crystal, case, functional, remark, reaction energy (each species adsorbed separately) [eV]
CCCC* + C2* formation from open-chain C6* on the Ru(0001) slab, chain-C6: a chain of bare carbon atoms, optB88-vdW//rev-vdW-DF2, not checked against measurements, 0.04